Calculated properties

formula; symmetry; system; method; remark; result
reaction [Ga(NO3)(H2O)5]²⁺ ⇌ [Ga(NO3)(OH)(H2O)4]⁺ + H⁺ in aqueous solution; -; ligand, in any protonation state: nitrate; DLPNO-CCSD(T)/CBS//B3LYP-D4 plus ωB97M-V/SMD solvation with no outer waters and a literature proton hydration energy; "the same calculation in ωB97M-V/SMD missed its lab check; the method's mean absolute error on like measurements is 4.4 log units"; acid ionization constant (pK_a) at 25 °C -2.1
Pd_Ta in a-TaN; -; mean value over the sites sampled; RPBE on r2SCAN geometries; "not checked against measurements; a learned potential made the glass; some hops end in hardly any well; sites were chosen for an easy hop of the host's atom"; energy barrier for hopping into an adjacent Ta vacancy 0.17 eV
KNi2In9; P6/mmm, hexagonal; r2SCAN-optimized geometry; r²SCAN; -; average Fermi velocity 7.28 ×10⁵ m/s
α-AlF3(11-20); -; reaction AlCl* + F* + HCl(g) → AlCl2* + HF(g) at a top Al atom (originally bonded to 5 F), 1.39 nm² cell; ωB97M-V//r2SCAN+rVV10; "not checked against measurements; a state may be metastable"; ligand-uptake reaction energy 0.76 eV
wurtzite-type Al0.75Sc0.25N with gallium substituted on 16.7% of the cation sites; -; film orientation (0001), biaxial strain -3%, one Al28Sc12Ga8N48 SQS, switching path: uniform, via layered hexagonal; HSE06 on r2SCAN+rVV10 geometries; -; calculated band gap E_g (at the transition state) 3.45 eV
the third transition state in the aqueous cleavage of the Si-Ge bond of SiH2F-GeH3 (a cluster model of SiGe) by OH⁻; -; "3 further explicit waters, etchant at 1 mol/L, associative path; at this point: H transfer"; ωB97M-V/SMD//B3LYP-D4; -; "IAO charge on the central Si atom 1.43 e; IAO charge on the leaving Ge -0.13 e"
gallium zinc oxide (amorphous, 1 Ga per 2 Zn); -; O atom (bonded to 1 Ga and 3 Zn at 1.90 to 2.24 Å), non-defective cell, melt-quench realization 2; r²SCAN; "such values missed their lab check; a learned potential made the glass"; "¹⁷O quadrupole coupling C_Q (eQV_zz/h) -2.61 MHz; quadrupolar asymmetry 0.57"
one added water molecule (whole or as two hydroxyls) in amorphous In-Ga-Zn oxide (In:Ga:Zn = 5:1:3); -; at a site beside a void where it rests at charge 0 as two hydroxyls, with O bonded to In at 2.09 Å, In at 2.21 Å, and O bonded to Zn at 2.06 Å, In at 2.16 Å, In at 2.45 Å; HSE06; "a learned potential made the glass; not checked against measurements, and a related check on crystals missed; one site in one model; includes a lasting rearrangement of the glass"; energy difference ΔE (two hydroxyls minus intact molecule) -1.12 eV
amorphous MoO3 with 4.1 OH per nm² (a model of molybdenum's native oxide); -; reaction OH* + Hacac → acac* + H2O (Hacac = acetylacetone (enol)), 1.46 nm² cell; optB88-vdW//r2SCAN+rVV10; "r2SCAN+rVV10 missed its lab check on barriers; a structure isn't fully relaxed; one patch of a glass that a learned potential made"; surface reaction barrier starting from the adsorbed state 0.48 eV
RuCl(CO)2* dissociation into RuCl(CO)* and CO* on Ru(0001); -; -; harmonic transition-state theory on r2SCAN+rVV10//rev-vdW-DF2; the same calculation in rev-vdW-DF2 missed its lab check on barriers; "log10(k_f/s⁻¹) at 200 °C 11.8; log10(k_f/s⁻¹) at 300 °C 12.0; log10(k_f/s⁻¹) at 400 °C 12.1; log10(k_rev/s⁻¹) at 300 °C, per site at unit coverages 7.4"
BHOC(CH3)(CHC(CH3)(O)) on the (111) surface of iridium; -; -; r2SCAN+rVV10//rev-vdW-DF2; "the same calculation in rev-vdW-DF2 missed its lab check; some starts fell apart, so it may be short-lived"; formation energy w.r.t. BH3(g) + H2O(g) + CH4(g) + H2(g) 2.20 eV
second transition state in the aqueous cleavage of the Hf-N bond of Hf(OH)3-NH2 (a cluster model of the oxidised surface of a nitride of Hf) by H2O2 (keeping its O-O bond); -; "3 further explicit waters, etchant at 1 mol/L, a path on which the metal first binds the new group; at this point: 2 H transfers"; ωB97M-V/SMD//B3LYP-D4; -; "Hf–N(leaving group) Wiberg bond index 0.33; IAO charge on the central Hf atom 1.71 e; IAO charge on the leaving N -0.80 e"